Simulation summary

compound	symmetry	case	theory	remark	result
CdTe (F-43m) with As replacing 6.25% of the Te atoms (9.0×10²⁰ cm⁻³)	-	periodic array of neutral dopants, at the undoped r2SCAN+rVV10 lattice, no spin-orbit coupling	TASK on r2SCAN geometries	the same calculation in HSE06 missed its lab check	ΔE_BM (pristine host, rigid-band model, equal hole density) 0.362 eV; m_opt (pristine host, rigid-band model, equal hole density) 0.640 m0; unscreened plasma frequency ħω_p (rigid-band model of the undoped host, same hole density) 1.39 eV
glassy InGaZnO4	-	In atom (bonded to 5 O; 3.54 Å from the defect) at an O vacancy with one H 4.0 Å away (charge -1; as H on metal; the missing O was bonded to 1 In, 1 Ga and 1 Zn; the metals nearest to the vacant site are Ga at 1.4 Å, In at 1.7 Å, Zn at 2.2 Å, Zn at 3.3 Å and In at 3.5 Å)	HSE06 on r2SCAN geometries	such values missed their lab check, which had only other elements; a learned potential made the glass; metals trap two of the electrons, and in HSE06 such forms are almost never as stable as charge +1	¹¹⁵In quadrupole coupling C_Q (eQV_zz/h) -198 MHz
rutile GeO2 (P42/mnm) containing 7.5×10²⁰ cm⁻³ substitutional Mo on Ge sites (2.08% site fraction)	-	periodic array of neutral dopants, at the undoped r2SCAN lattice, no spin-orbit coupling	TASK on r2SCAN geometries	not checked against measurements	calculated host E_g without dopants 3.378 eV
monoclinic HfO2	-	Mg_{Hf}–W_{Hf} pair, charge -2, spin 1, about C1 symmetry, nucleus: W with 7 O at 1.96 to 2.22 Å, part of the defect and with the most spin	r2SCAN on HSE06 geometries	transition-metal guests' couplings missed their lab check; the orbital term is left out, and may be large; the isotropic part lacks core polarization; in a test radical the isotropic part was over 25% off the all-electron value	axial hyperfine parameter b for ¹⁸³W (with A∥ = a + 2b) 9.06 MHz
Si2H6* + F* → SiH3SiH2* + HF* step on Si-terminated TaSi2(10-12) bearing a F precoverage of 15.7 atoms per nm²	-	1.53 nm² cell	rev-vdW-DF2	this method missed its lab check on clean surfaces' barriers; the surface itself rearranges; the layer rearranges into a lower form than its reference; an adsorbed state may be short-lived; the layer has a lower arrangement that the search missed; the search may have missed a lower arrangement of the layer; may include a further rebuilding of the surface	reverse activation barrier from the separately adsorbed products 1.51 eV
4H-SiC	P63mc	Sc on Si's site next to Ti on Si's site, 4H polytype, charge 0, spin 1/2, on the quasi-cubic site of Si and the quasi-cubic site of Si, about C1 symmetry, nucleus: Sc with 4 C at 2.08 to 2.17 Å, part of the defect, 2.17 Å from the atom with the most spin	DD-PBE0 on HSE06 geometries	not checked against measurements	⁴⁵Sc quadrupolar coupling constant C_Q -15.6 MHz
monoclinic Ga2O3	-	C_{O}–Va_{O} pair, on the O site with 3 Ga neighbours at a mean 1.91 Å and the O site with 4 Ga neighbours at a mean 2.01 Å, net spin 0 μB at charge +2 and 1 μB at charge +1, in a metastable form at charge +2	HISS	one charge is never the lowest (negative U); this method missed its lab check	(+2/+1) CTL above the VBM 2.42 eV; (+2/+1) CTL below the CBM 2.98 eV
Mg_5/β-Si3N4(0001) (bare surface)	-	lowest flat-lying form	r2SCAN+rVV10	the surface is metastable, as it has a lower form; the flat form isn't level	minimum intra-cluster Mg-Mg bond length 3.41 Å; shortest adsorbate–N(surface) distance 2.07 Å; overall charge state of the cluster from Bader charge analysis 8.00 e; Hirshfeld-partitioned net spin moment on the supported cluster 0.0 μB; adhesion energy of the cluster to the support, without cluster relaxation energy (positive = attractive) 15.42 eV